| crystal | symmetry | case | method | remark | result |
|---|---|---|---|---|---|
| tetragonal NiCaGe3(001) | I4mm, tetragonal | nonmagnetic calculation | r²SCAN+rVV10 | - | surface formation energy 1.3 J/m2 |
| Ba5Ni3Ga2O14 | P-3m1 | - | r²SCAN+U | - | formation energy per atom -2.1 eV/atom |
| NdIr4B4 | P42/n | (110) surface | RPBE | - | CH3 adsorption energy (RPBE) 0.36 eV |
| ⅔ P + ⅓ Cl on Ge(111) at +1.2% strain | - | - | DFT-PBEsol | counted from the hydrogen-terminated face | surface stress increment 2.52 N/m |